Q: What does DFT (r2SCAN) give for Re3B (space group Cmcm)?
A: The colour CIELAB (L*) is 81, the colour CIELAB (a*) is -1, the colour CIELAB (b*) is 4 and the colour CIELAB (C*) is 4.

Task: estimate the DFT (r2SCAN) result for hexagonal RhYAs (space group P6̄2m).
Answer: colour CIELAB (L*) 71, colour CIELAB (a*) 0.00, colour CIELAB (b*) 2 and colour CIELAB (C*) 2

Q: What does DFT (r2SCAN) give for tetragonal Ag₂Mg₉Sr (space group I4₁/amd)?
A: The colour CIELAB (L*) is 90, the colour CIELAB (a*) is 1, the colour CIELAB (b*) is -1 and the colour CIELAB (C*) is 1.

Q: What does DFT (r2SCAN) give for Mg2PdCu (space group P4/mmm)?
A: The colour CIELAB (L*) is 85, the colour CIELAB (a*) is 8, the colour CIELAB (b*) is 2 and the colour CIELAB (C*) is 8.

Task: estimate the DFT (r2SCAN) result for monoclinic Al₈GaZn₂ (space group C2/m).
Answer: colour CIELAB (L*) 95, colour CIELAB (a*) -1, colour CIELAB (b*) -1 and colour CIELAB (C*) 2

Q: What does DFT (r2SCAN) give for orthorhombic MnCr₂V (space group Immm)?
A: The colour CIELAB (L*) is 78, the colour CIELAB (a*) is 1, the colour CIELAB (b*) is 1 and the colour CIELAB (C*) is 1.

Q: What does DFT (r2SCAN) give for Rh7Pd (space group Fm-3m)?
A: The colour CIELAB (L*) is 92, the colour CIELAB (a*) is 0.00, the colour CIELAB (b*) is 3 and the colour CIELAB (C*) is 3.

Q: What does DFT (r2SCAN) give for orthorhombic Mg₄La₃Ge₄ (space group Immm)?
A: The colour CIELAB (L*) is 73, the colour CIELAB (a*) is -1, the colour CIELAB (b*) is -4 and the colour CIELAB (C*) is 4.

Q: What does DFT (r2SCAN) give for alpha-Pt₃Nb?
A: The colour CIELAB (L*) is 80, the colour CIELAB (a*) is -1, the colour CIELAB (b*) is -2 and the colour CIELAB (C*) is 2.

Q: What does r²SCAN+rVV10 give for monoclinic SnLiN (space group C2/m)?
A: The colour CIELAB (L*) is 63, the colour CIELAB (a*) is 3, the colour CIELAB (b*) is -2 and the colour CIELAB (C*) is 3.

Q: What does DFT (r2SCAN) give for orthorhombic In₂Cu₃Ca (space group Cmcm)?
A: The colour CIELAB (L*) is 86, the colour CIELAB (a*) is -2, the colour CIELAB (b*) is 2 and the colour CIELAB (C*) is 3.

Q: What does DFT (r2SCAN) give for orthorhombic PdTaGe (space group Pnma)?
A: The colour CIELAB (L*) is 75, the colour CIELAB (a*) is 1, the colour CIELAB (b*) is 1 and the colour CIELAB (C*) is 1.

Task: estimate the DFT (r2SCAN) result for tetragonal PtMn₂Nb (space group P4/mmm).
Answer: colour CIELAB (L*) 80, colour CIELAB (a*) -1, colour CIELAB (b*) 0.00 and colour CIELAB (C*) 1

Q: What does DFT (r2SCAN) give for Y2Zn3Sn3 (space group Pmmm)?
A: The colour CIELAB (L*) is 86, the colour CIELAB (a*) is 0.00, the colour CIELAB (b*) is 1 and the colour CIELAB (C*) is 1.

Task: estimate the DFT (r2SCAN) result for L10 PtPd (space group P4/mmm).
Answer: colour CIELAB (L*) 90, colour CIELAB (a*) 1, colour CIELAB (b*) 4 and colour CIELAB (C*) 4

Q: What does DFT (r2SCAN) give for tetragonal Ga₄InZn₃La₂ (space group P4̄m2)?
A: The colour CIELAB (L*) is 81, the colour CIELAB (a*) is 1, the colour CIELAB (b*) is -1 and the colour CIELAB (C*) is 1.